{"formula": "initially bare Ru(10-10), after adsorbing 8.7 O per nm²", "case": "reaction O(g) → O(surface), 0.92 nm² cell", "xc": "RPBE//r2SCAN+rVV10", "remark": "r2SCAN+rVV10 missed its lab check; r2SCAN+rVV10's magnetism here may be an artefact", "mean reaction energy (from zero up to this coverage) [eV]": -5.15}
{"formula": "symmetric Σ5 [001] tilt grain boundary on the (210) plane of CsCl-type RuAl containing Al in place of Ru", "case": "solute coverage of 0.84 nm⁻²", "xc": "r2SCAN", "remark": "not checked against measurements", "segregation energy from the same sort of site in bulk RuAl (negative if bound) (most stable site) [eV]": -1.61}
{"formula": "monoclinic Ga2O3", "sg": "C2/m", "case": "β-gallia-type structure, axes b < c < a, β = 104°, in hydrostatic tension", "xc": "r2SCAN", "remark": "past the first instability in r2SCAN", "distance between the Ga-O neighbours that the load stretches most (at 4% mean linear strain) [Å]": 2.116, "distance between the Ga-O neighbours that the load stretches most (at 4.5% mean linear strain) [Å]": 2.170, "distance between the Ga-O neighbours that the load stretches most (at 4.8% mean linear strain) [Å]": 2.209}
{"formula": "beta-N4Si3", "sg": "P63/m", "case": "O_i defect, defects of charge -2, no scattering by free electrons or holes, mean over crystal directions", "xc": "HSE06 (partly with r2SCAN force constants) + T-matrix and Boltzmann transport", "remark": "the same calculation in r2SCAN missed its lab check on dopants that give free carriers; the defect's scattering is probably a little low; this method makes the pure crystal's conductivity far too high; a defect's relative effect may be much too large", "threshold defect concentration (lowering the lattice thermal conductivity at 300 K by 10%) [cm⁻³]": 8.3e+18, "threshold defect concentration (lowering the lattice thermal conductivity at 300 K by 50%) [cm⁻³]": 1.3e+20}
{"formula": "SiF2CH3* fragmentation step giving CH3* + SiF2* on a CoSi(100) slab with an Co/Si mixed termination", "xc": "rev-vdW-DF2", "remark": "not checked against measurements", "reaction energy (each species adsorbed separately) [eV]": 0.29}
{"formula": "amorphous indium gallium oxide with an atomic In:Ga ratio of 1:1", "case": "In atom (with a share of the trapped electrons; neighbours O at 2.12, 2.16, 2.20 and 2.24 Å; nearest metal In at 2.87 Å; 2.98 Å from the defect) at interstitial H (charge -1; as a hydroxyl; nearest metals In at 2.7 Å, In at 2.7 Å, Ga at 2.9 Å, In at 3.0 Å and In at 3.0 Å)", "xc": "r2SCAN", "remark": "such values missed their lab check, which had only other elements; a learned potential made the glass; metals trap two of the electrons, and in HSE06 such forms are almost never as stable as charge +1", "quadrupole coupling C_Q of ¹¹⁵In [MHz]": 164, "field-gradient asymmetry η": 0.26}
{"formula": "intermediate of the gas-phase ligand exchange Mo(N(CH3)2)4 + SiH2Cl2 → Mo(N(CH3)2)3Cl + SiH2ClN(CH3)2", "case": "singlet state, off-pathway, with both old and new bonds present", "xc": "PBE0-D3(BJ)//ωB97X-D3(BJ)", "remark": "not checked against measurements", "enthalpy at 298 K relative to the separated reactants [kJ/mol]": -23.2}
{"formula": "an intermediate of the gas-phase ligand exchange Ni(tmeda)Cl2 + AlH3 → NiH(tmeda)Cl + AlH2Cl", "case": "triplet, with both the old and the new bonds; tmeda: tetramethylethylenediamine", "xc": "PBE0-D3(BJ)//ωB97X-D3(BJ)", "remark": "not checked against measurements", "enthalpy at 298 K relative to the separated reactants [kJ/mol]": -139.4}